DFT (r2SCAN) run on Co1 W1 in R-3m, (10-10) face, 3.9 Å film finished: work function φ = 4.42 eV
PET-OMat-S (machine-learned potential) run on Bi5 Se8 in F-43m finished: Voigt–Reuss–Hill shear modulus = 4.93 GPa, VRH-averaged elastic modulus E = 13.90 GPa, elastic constant C11 = 31.70 GPa, elastic constant C12 = 22.71 GPa, elastic constant C44 = 5.24 GPa, Poisson's ratio (Hill) = 0.410
hybrid DFT (HSE06) run on Re3 S4 Sn1 Te4 in R3m, As_S (next to 3 Re), 1 in 16 (remark: doubtful: it includes the strain energy of another functional's geometry) finished: substitution energy E_sub = 0.86 eV
r²SCAN+D3(BJ) run on Bi3Sb3Se2Te7 in Cm, S substituting for Se (next to 1 Bi and 2 Sb), 1 in 6 finished: substitution energy E_sub = 0.03 eV
PET-OMat-S (machine-learned potential) run on Cd1 Mg1 Te4 Zn2 in Amm2, Cu_Zn, 1 in 8 finished: substitution energy E_sub = 0.92 eV
hybrid DFT (HSE06) run on Fe1 Ni2 Pt1 in I4/mmm, Fe_Ni⁰, 32-atom cell, from the pure elements (remark: doubtful: it includes the strain energy of another functional's geometry) finished: formation energy = -0.12 eV
DFT-PBEsol run on Ag2Cu3Al2 in R3m, neutral Cu vacancy (next to 6 Al and 6 Cu), 28-atom cell, from the pure elements finished: formation energy = 0.91 eV
BEEF-vdW run on Sr4Au6AlGa in Fmm2 finished: D(E) averaged from about 0.4 eV below to about 0.4 eV above E_F = 0.529 states/eV per atom